DFT results

An O atom (bonded to 2 In and 1 Zn; 2.98 Å from the defect) at an O vacancy holding one H (charge -1; as H on metal; the missing O was bonded to 1 In and 3 Zn; nearest metals In at 1.6 Å, In at 1.8 Å, Zn at 2.0 Å, Zn at 3.6 Å and In at 3.9 Å) in melt-quenched amorphous InGaZnO4 (quench rate 270 K/ps) was studied in r²SCAN (remark: such values missed their lab check; a learned potential made the glass; metals trap two of the electrons, and in HSE06 such forms are almost never as stable as charge +1; includes a lasting rearrangement of the glass), where its quadrupole coupling C_Q of ¹⁷O equals 3.96 MHz and its field-gradient asymmetry η equals 0.41.